Computed values

Crystal; Space group; Theory; Average nearest-neighbor distance around Ti (CN = 4) [Å]; Average nearest-neighbor distance around Hf (CN = 4) [Å]
monoclinic HfTiN2Se; C2/m; DFT-r2SCAN; 2.007; 2.145